crystal	space group	system	functional	remark	solution energy at the highest saddle (against bulk Re) [eV]
WSi2	No. 139	Re diffusing interstitially	RPBE on r²SCAN geometries	not checked against measurements; may not be converged with the cell's size	8.97